{"compound": "B₀.₉₄₆Ga₀.₀₅₄N", "space_group": "P6₃/mmc", "system": "random alloy", "method": "r2SCAN+rVV10", "remark": "The cell didn't keep the structure that is given, since its layers have bonded to each other (one Ga-N contact between them has closed from 3.33 to 2.06 Å), so its values are those of a distorted form", "mixing energy per atom (ΔE_mix) [meV per atom]": 58.5, "interaction parameter of mixing Ω_mix [eV per shared site]": 2.307, "density [g/cm3]": 2.53, "(V − V_Vegard)/V_Vegard [%]": 2.1}
{"compound": "Ge₃F₈", "space_group": "P2₁/c", "system": "O on the F site, site 4e at 0.02 0.56 0.36, in the growth that favours it most", "method": "r2SCAN+rVV10 with HSE06 band edges", "defect formation energy with E_F halfway between the VBM and CBM [eV]": 0.76}
{"compound": "BaSr₂F₆", "space_group": "I4/mmm", "system": "La on the Ba site, in the growth that favours it most", "method": "r2SCAN with HSE06 band edges", "remark": "further charges may be stable", "defect formation energy with E_F halfway between the VBM and CBM [eV]": -2.93}
{"compound": "(Bi₀.₆₃₃₅As₀.₃₆₆₅)₂Te₃", "space_group": "R3̄m", "system": "random alloy", "method": "HSE06", "conduction band edge near k = (0, 0.1, 1.18) relative to the VBM [eV]": 0.96}
{"compound": "Ba₃SrPd", "space_group": "Pmn2₁", "method": "r2SCAN+rVV10", "absolute value of eQV_zz/h at the palladium nucleus [MHz]": 18.3, "highest-frequency Pd NQR line [MHz]": 5.36}
{"compound": "AuRhS₂", "space_group": "P2/c", "system": "197Au Mössbauer spectrum", "method": "r²SCAN", "electric quadrupole splitting at the gold nucleus [mm/s]": -4.25, "EFG tensor eigenvalue V_zz for Au [×10²¹ V/m²]": -39.8, "asymmetry parameter η of the Au EFG tensor": 0.21}
{"compound": "Ba₂CaRh", "space_group": "Immm", "method": "r2SCAN+rVV10", "EFG tensor eigenvalue V_zz for Ba [×10²¹ V/m²]": -2.31, "asymmetry parameter η of the Ba EFG tensor": 0.56, "absolute value of eQV_zz/h at the barium nucleus [MHz]": 13.2, "highest-frequency Ba NQR line [MHz]": 6.94, "EFG tensor eigenvalue V_zz for Ca [×10²¹ V/m²]": -4.46, "asymmetry parameter η of the Ca EFG tensor": 0.07}
{"compound": "YNbFe2", "space_group": "P4/mmm", "method": "r2SCAN + SOC", "m_orb(Fe) for M ∥ b [Bohr magnetons]": 0.057}
{"compound": "FrYMnSe₃", "space_group": "Cmcm", "method": "r2SCAN + SOC", "Mn orbital moment for magnetization along [0.05 1 0] [Bohr magnetons]": 0.020, "Mn orbital moment for magnetization along [1 0 0] [Bohr magnetons]": 0.018}
{"compound": "bilayer with BiTeBr on top of Sb₂Te₃", "method": "r2SCAN+rVV10", "remark": "unreliable, as it has next to no gap", "interface dipole Δ [eV]": 0.096}
{"compound": "HgP₁₅", "space_group": "P1̄", "method": "r2SCAN+rVV10", "EFG tensor eigenvalue V_zz for Hg [×10²¹ V/m²]": -30.9, "asymmetry parameter η of the Hg EFG tensor": 0.57, "absolute value of eQV_zz/h at the mercury nucleus [MHz]": 289, "highest-frequency Hg NQR line [MHz]": 152}
{"compound": "CaGeO₃ garnet", "system": "Sb on the Ge site, site 8d at 0 0 0.5, in the growth that favours it most", "method": "r2SCAN with HSE06 band edges", "energy of formation for net charge +1 with the electron chemical potential at the VBM [eV]": -2.61, "energy of formation for net charge -1 with the electron chemical potential at the VBM [eV]": 5.16}